First-principles data

r2SCAN gives Li3TaNb2Co3Al3 [Cc, #9] (remark: doubtful: the gap is so narrow that the bands may be inverted) a mean electron effective mass of 1.89 m_e.
PBEsol gives ordered LiIn0.5Al0.5Se0.75S1.25 [P1, #1] (+1% (100) biaxial strain) a mean electron effective mass of 0.31 m_e.
TASK gives C4H5BrIN3 [P-1, #2] (remark: doubtful) a mean electron effective mass of 8.50 m_e.
PBEsol predicts that Cu3AgNb4O12 [P1, #1] (pressure: 2.5 GPa) has a mean electron effective mass of 0.97 m_e.
HLE16 predicts that BeMg7S6Se2 [P3m1, #156] has a mean electron effective mass of 0.46 m_e.
PBEsol predicts that indium(II) sulfide (InS) [Pnnm, #58] (remark: doubtful: it relaxed to a cell whose proportions differ from the given one's by over 8%) has a mean electron effective mass of 0.24 m_e. Experimentally, it has an electron mass of 0.4 m_e (orthorhombic).
r2SCAN+rVV10 gives C16H20S2 [P-1, #2] a mean electron effective mass of 2.58 m_e.
PBEsol gives Pb7STe6 [C2/m, #12] (+0.5% (001) biaxial strain) (remark: doubtful) a mean electron effective mass of 0.17 m_e.
r2SCAN predicts that ZnAl4Sb4S [R3m] has a mean electron effective mass of 0.19 m_e.
HSE06+D3(BJ) predicts that CO2 [Pnma] has a mean electron effective mass of 0.75 m_e.
PBEsol predicts that KLaZrSnO6 [I-4, #82] has a mean electron effective mass of 0.72 m_e.
r2SCAN gives SnBi4S7 [Cm, #8] (uniaxially strained by -3% along [100]) a mean electron effective mass of 0.24 m_e.
N12 predicts that K4AuCuAsP [Cm] has a mean electron effective mass of 0.43 m_e.
r2SCAN+D3(BJ) gives C3H5N9 [P-1, #2] a mean electron effective mass of 2.34 m_e.
PBEsol predicts that Al7P5As2 [R3m, #160] has a mean electron effective mass of 0.32 m_e.
HSE06 predicts that Hg3Cd5S7Se [P3m1] (on the lattice of Hg3Zn5S7Se) has a mean electron effective mass of 0.14 m_e.
HLE17 gives C5FeO5 [C2/c, #15] (pressure: 1.5 GPa) a mean electron effective mass of 4.11 m_e.
PBEsol gives karrooite (magnesium dititanate) [Cmcm, #63] (under +5.4% shear between [010] and [100]) (remark: doubtful) a mean electron effective mass of 1.76 m_e.
r2SCAN+D3(BJ) gives Mo3SSe5 [Cm, #8] (-1.5% (001) biaxial strain) (remark: doubtful) a mean electron effective mass of 0.60 m_e.
PBEsol predicts that Al7As3P4 [R3m, #160] has a mean electron effective mass of 0.32 m_e.
PBEsol gives IrBiSe [P213] (+0.8% uniaxial strain along [111]) a mean electron effective mass of 0.33 m_e.
HSE06+D3 gives C7H7NO2S4 [P21/c, #14] (pressure: 1 GPa) a mean electron effective mass of 2.77 m_e.
PBEsol gives n-butane (C4H10) (pressure: 3 GPa) (remark: doubtful) a mean electron effective mass of 1.86 m_e.
PBEsol gives Ba3In2O6 [I4/mmm, #139] (+1.5% [100] uniaxial strain, lateral dimensions fixed) a mean electron effective mass of 0.31 m_e.
HSEsol+SOC gives C8H8I4 [P21/c, #14] a mean electron effective mass of 1.74 m_e.
r2SCAN predicts that InSeS [P21/c, #14] has a mean electron effective mass of 0.47 m_e.
r2SCAN predicts that Sr2CdO3 [I4/mmm, #139] has a mean electron effective mass of 0.34 m_e.
r2SCAN+D3(BJ) gives potassium monouranate (K2UO4) [Cmmm, #65] (remark: doubtful) a mean electron effective mass of 8.42 m_e.
PBEsol predicts that ordered MgS0.125Se0.875 [P3m1, #156] has a mean electron effective mass of 0.20 m_e.
r2SCAN predicts that thortveitite-type magnesium diarsenate [C2/m, #12] (+2% [010] uniaxial strain, lateral dimensions fixed) has a mean electron effective mass of 0.41 m_e.
r2SCAN+D3(BJ) predicts that C14H8N2 [P21] (at 1.5 GPa) (remark: doubtful: two programs disagree under rVV10) has a mean electron effective mass of 2.13 m_e.
r2SCAN gives Be2BO3H [R-3c, #167] (-3% (0001) biaxial strain) a mean electron effective mass of 1.23 m_e.